According to r²SCAN, an O atom (bonded to 2 Ga and 1 Zn; 2.95 Å from the defect) at an O vacancy holding two H (charge 0; as two H on metals; the missing O was bonded to 1 In and 2 Ga; nearest metals Ga at 1.6 Å, In at 2.2 Å, Ga at 2.5 Å, Zn at 2.9 Å and Ga at 3.6 Å) in low-density a-InGaZnO₄ (ρ = 5.53 g/cm³) (remark: not checked against measurements; a learned potential made the glass; with the core hole its sign may differ) has an initial-state O 1s core-level binding energy shift relative to the O average in the defect-free film of 0.32 eV and an initial-state O 1s core-level shift (CLS) from the same atom's binding energy in the pristine structure of 0.14 eV.
According to r²SCAN, an O atom (bonded to 2 In and 2 Zn; 2.58 Å from the defect) at an O vacancy holding one H (charge +1; as H on metal; the missing O was bonded to 3 In and 1 Ga; nearest metals In at 2.0 Å, In at 2.2 Å, In at 2.3 Å, Ga at 2.8 Å and Zn at 3.2 Å) in amorphous 3:1:2 indium-gallium-zinc oxide (remark: not checked against measurements; a learned potential made the glass; without the cell's charged background, about 0.2 eV higher per unit of positive charge; with the core hole its sign may differ) has an initial-state O 1s core-level binding energy shift relative to the O average in the defect-free film of 0.47 eV and an initial-state O 1s core-level shift (CLS) from the same atom's binding energy in the pristine structure of 0.14 eV.
According to r²SCAN, an O atom (bonded to 3 Ga; 3.96 Å from the defect) at interstitial H (charge +1; as a hydroxyl; nearest metals Ga at 2.5 Å, Ga at 2.7 Å, Ga at 2.8 Å, Ga at 2.8 Å and Ga at 2.8 Å) in amorphous Ga₂O₃ (remark: not checked against measurements; a learned potential made the glass; without the cell's charged background, about 0.2 eV higher per unit of positive charge; with the core hole its sign may differ) has an initial-state O 1s core-level binding energy shift relative to the O average in the defect-free film of 0.32 eV and an initial-state O 1s core-level shift (CLS) from the same atom's binding energy in the pristine structure of 0.04 eV.
According to r²SCAN, an O atom (bonded to 1 In and 3 Zn; 2.71 Å from the defect) at an O vacancy (charge +2; the missing O was bonded to 3 In and 1 Zn; nearest metals In at 2.0 Å, In at 2.2 Å, In at 2.6 Å, Zn at 2.8 Å and Zn at 2.9 Å) in amorphous indium-zinc oxide (1:3 In:Zn) (remark: not checked against measurements; a learned potential made the glass; includes a lasting rearrangement of the glass; without the cell's charged background, about 0.2 eV higher per unit of positive charge; with the core hole its sign may differ) has an initial-state O 1s core-level binding energy shift relative to the O average in the defect-free film of 0.06 eV and an initial-state O 1s core-level shift (CLS) from the same atom's binding energy in the pristine structure of 0.04 eV.